Simulation summary

With PBEsol+DMFT, we obtain for triple perovskite barium cobalt tantalate a largest screened d-shell local moment in the paramagnetic phase of 2.867 μ_B and a largest instantaneous d-electron local moment of 2.895 μ_B.

With GAM, we obtain for Cu₂Cr₃SbS₈ (space group R-3m) a density of states N(E) averaged over approximately E_F ± 0.4 eV of 0.293 states/eV per atom, a degree of spin polarisation around E_F of 42.91 % and a largest atomic spin magnetic moment of 3.152 μ_B.

With r²SCAN+SOC, we obtain for Sc₃Au₂Al₂Zn₂ intermetallic (space group Cm) a density of states N(E) averaged over approximately E_F ± 0.4 eV of 0.509 states/eV per atom.

Calculations on the point defect Bi_Sb (11-fold site) in Ti₂Ru₃Sb₂ (titanium ruthenium antimonide) (space group R3m) (on 1 of 14 sublattice sites) with rev-vdW-DF2 (remark: doubtful: it includes the strain energy of another functional's geometry) yield an energy of substitution of 1.03 eV.

Calculations on the (100) surface of LaOsGe₃ (lanthanum osmium germanide) (space group I4mm) (film 13.2 angstroms in thickness) with WC (remark: doubtful: it includes the strain energy of another functional's geometry) yield a γ_surf of 1.33 J/m2.

With PBEsol+SOC, we obtain for a (100) film of NbPt intermetallic (thickness ≈ 9 Å, Ta substituted for the outermost Nb) a density of states N(E) averaged over approximately E_F ± 0.2 eV of 0.994 states/eV per atom.

With MS1, we obtain for the point defect Vac_Ni× (13-fold site) in Ni₆In₂C (nickel indium carbide) (space group P4/mmm) (36 atoms per supercell) a density of states N(E) averaged over approximately E_F ± 0.4 eV of 0.637 states/eV per atom.

With PET-MAD-S 1.6 (machine-learned potential), we obtain for KBaBi intermetallic (space group P6₃/mmc) a heat of formation of -0.96 eV/atom.

With MACE-MPA-0 (machine-learned potential), we obtain for V₂Pd intermetallic (space group Fmmm) a mean atomic volume of 14.1 Å³ per atom.

With DFT-PBEsol, we obtain for MnCoFe6Pt2Ni6 (space group Cm) a heat of formation of -0.01 eV/atom.

Calculations on the (010) surface of PdSeI2 (space group P-1) (12.8 Å film) with MACE-MPA-0+D3(BJ) (machine-learned potential) yield a γ_surf of 0.44 J/m2.

With DFT (LDA), we obtain for the point defect Pb_Si in Ir₃Si (iridium silicide) (space group I4/mcm) (on 1 of 8 sublattice sites) (remark: doubtful: it includes the strain energy of another functional's geometry) an energy of substitution of 4.16 eV.